Simulation summary

C8H2O4F4·2H2O (P2_1/c)
functional: DFT-HSE06
calculated min. direct gap: 4.12 eV
calculated Eg^SOC: 4.01 eV

Sc4MgIr3 (R-3m)
functional: DFT-r2SCAN
average Bader volume of Sc: 10.5 Å3
average Bader volume of Mg: 6.7 Å3
average Bader volume of Ir: 30.4 Å3

Na2PbCoO4 (I-4)
functional: r2SCAN+U shifted to the HSE06 gap
long-wavelength index of refraction: 2.15
ε∞: 4.63
n(589 nm): 2.33
long-wavelength birefringence: 0.045
birefringence at 589 nm: 0.438
direct-transition absorption onset at α = 1 × 10⁴ cm⁻¹: 1.24 eV

SmAlGe (I4_1md)
functional: DFT-r2SCAN
solar-weighted absorptance of an optically thick sample: 45 %
visible transmittance T_vis at a film thickness of 10 nm: 25 %
width of the hyperbolic frequency range: 0.00 eV
average imaginary part of the interband relative permittivity (800–2500 nm): 42

C10H12N2O (P-1)
functional: r2SCAN+rVV10
average partial charge on carbon by Bader partitioning: 0.19 e
average partial charge on hydrogen by Bader partitioning: 0.08 e
average partial charge on oxygen by Bader partitioning: -1.25 e
average partial charge on nitrogen by Bader partitioning: -0.84 e

Co3Sb(PO4)4 (Pm)
functional: r2SCAN+U
electric field gradient Vzz at Sb: 11.9 ×10²¹ V/m²
ηQ(Sb): 0.64
absolute value of eQV_zz/h at the antimony nucleus: 156 MHz
highest-frequency Sb NQR line: 43.9 MHz

Y4BiSb2As (P2/m)
functional: r2SCAN+rVV10
absolute value of eQV_zz/h at the arsenic nucleus: 4.94 MHz
highest-frequency As NQR line: 2.61 MHz

SrCl2·2H2O (C2/c)
functional: r2SCAN+rVV10 shifted to the HSE06 gap
refractive index at 589 nm in a direction 12° from the a axis: 1.66
refractive index along the b axis at 589 nm: 1.67
refractive index at 589 nm at 28° to the c axis: 1.71
observed: refractive index = 1.594 (at 589 nm)

Bi4InTe7 (P-3m1)
functional: r2SCAN+rVV10
ħω_p: 1.12 eV
r.m.s. Fermi speed: 2.14 ×10⁵ m/s
bulk resistivity × electron mean free path: 91.6 ×10⁻¹⁶ Ω m²
minimum plasma frequency: 0.76 eV
maximum plasma energy ħω_p: 1.26 eV
ρλ product along the best axis: 74.8 ×10⁻¹⁶ Ω m²

CdGa2SnAs4 (I-42m)
functional: r2SCAN+SOC
SOC-corrected r2SCAN band gap: 0.19 eV

CuGaTeSe (Cc)
functional: r2SCAN+rVV10
bulk modulus: 65 GPa

Cs2CuH3 (P6_3/mmc)
functional: r2SCAN+rVV10
electron effective mass in the ab plane: 6.7 mₑ
electron effective mass along c: 0.42 mₑ

C14H10IN3O2 (P-1)
functional: r2SCAN+rVV10
average Bader volume of C: 10.1 Å3
average Bader volume of H: 6.2 Å3
average Bader volume of O: 17.5 Å3
average Bader volume of N: 12.5 Å3
average Bader volume of I: 44.1 Å3

Au5Zn (Cmmm)
functional: DFT-r2SCAN
absorption cross section per unit volume of a small sphere in water from 400 to 700 nm: 29 μm²/μm³
absorption cross section per unit volume of a small sphere in water from 700 to 1350 nm: 1.6 μm²/μm³

NiAsTe (Pmn21)
functional: DFT-r2SCAN
distance between the nearest nickel and arsenic atoms: 2.41 angstrom
distance between the nearest nickel and tellurium atoms: 2.56 angstrom

Sc5Ir2 (C2/c)
functional: DFT-r2SCAN
unscreened Drude plasma frequency ħω_p: 1.65 eV
minimum Drude plasma frequency over polarization directions: 1.23 eV
energy of the lowest plasmon mode: 12.73 eV
solar-weighted absorptance of an optically thick sample: 48 %
visible transmittance T_vis at a film thickness of 10 nm: 30 %
width of the hyperbolic frequency range: 0.00 eV

A15 Nb3Pt
functional: DFT-r2SCAN
partial DOS of Nb 4d states at EF per eV and Nb atom: 1.45
partial DOS of Pt 5d states at EF per eV and Pt atom: 0.73

Y4Au5In (P4/mmm)
functional: DFT-r2SCAN
partial DOS of Y 4d states at EF per eV and Y atom: 0.71
partial DOS of Au 5d states at EF per eV and Au atom: 0.088
partial DOS of In 5s states at EF per eV and In atom: 0.094
partial DOS of In 5p states at EF per eV and In atom: 0.61

CaPtIrO6 (P-31c)
functional: DFT-r2SCAN
bulk modulus: 110 GPa

MgCo4O8 (C2/m)
functional: r2SCAN+U
electron effective mass: 6.20 mₑ

Y2BiAs (P6_3/mmc)
functional: r2SCAN+rVV10
DOS at the Fermi level: 0.17 per eV per atom

RbTl2MnBr6 (P1)
functional: r2SCAN+U+rVV10
net magnetization: 0.14 T

NiPtCuZn (F-43m)
functional: DFT-r2SCAN
electronic density of states N(EF) with SO coupling: 0.21 per eV per atom
cohesion energy calculated with SO coupling: 4.02 eV per atom

CaPt3As (P4/nmm)
functional: DFT-r2SCAN
stiffness matrix element C11: 213 GPa
stiffness matrix element C12: 67.5 GPa
stiffness matrix element C13: 124 GPa
stiffness matrix element C33: 250 GPa
stiffness matrix element C44: 55.4 GPa
stiffness matrix element C66: 49.4 GPa

La2RhGa5 (Cmcm)
functional: DFT-r2SCAN
occupation n_4s per Ga atom: 1.1
centroid of the occupied Ga 4s PDOS (EF = 0): -6.53 eV
occupation n_4p per Ga atom: 2.0
centroid of the occupied Ga 4p PDOS (EF = 0): -3.17 eV

Ag2HgSnF8 (P2/m)
functional: r2SCAN shifted to the HSE06 gap
long-wavelength index of refraction: 1.61
ε∞: 2.59
n(589 nm): 1.64
long-wavelength birefringence: 0.107
birefringence at 589 nm: 0.133
direct-transition absorption onset at α = 1 × 10⁴ cm⁻¹: 3.05 eV

Hf3Si (I4/mmm)
functional: DFT-r2SCAN
absorption cross section per unit volume of a small sphere in water from 400 to 700 nm: 13 μm²/μm³
absorption cross section per unit volume of a small sphere in water from 700 to 1350 nm: 4.8 μm²/μm³

C17H13F4NO (P-1)
functional: r2SCAN+rVV10
occupation n_2p per N atom: 3.6
occupied N 2p band centre relative to the VBM: -3.61 eV
occupation n_2p per F atom: 5.1
occupied F 2p band centre relative to the VBM: -6.53 eV

Hf3Mn7Fe2 (R-3m)
functional: DFT-r2SCAN
electric field gradient Vzz at Fe: -4.95 ×10²¹ V/m²
ηQ(Fe): 0.32

Ca2LaTaO6 (Pc)
functional: DFT-r2SCAN
bulk modulus: 140 GPa

Pd5Sb (Cmmm)
functional: DFT-r2SCAN
volume: 16 Å3/atom

La3CoSn7 (Amm2)
functional: DFT-r2SCAN
spectral reflectance R(λ) at 450 nm: 55 %
spectral reflectance R(λ) at 550 nm: 56 %
spectral reflectance R(λ) at 633 nm: 59 %
spectral reflectance R(λ) at 650 nm: 59 %